Computed values

When the (110) face of CuHf$_{4}$Ru in F$\bar{4}$3m is calculated with r²SCAN, the E$_{surf}$ is 2.1 J m⁻².